Calculated properties

At the r2SCAN level, ScHf$_{3}$Co$_{2}$ (space group Fd$\bar{3}$m) shows a density of 10.84 g/cm³, an energy above competing phases of 145 meV/atom, a cohesive energy of 5.56 eV/atom and a states at Fermi level of 0.93 per eV per atom.